| Compound | Symmetry | System | Theory | Calculated lowest direct bandgap [eV] |
|---|---|---|---|---|
| InGa2Al2As5 | I-4m2, #119 | (001) in-plane biaxial strain of +3%, no out-of-plane cell relaxation | PBE+D3(BJ) | 0.289 |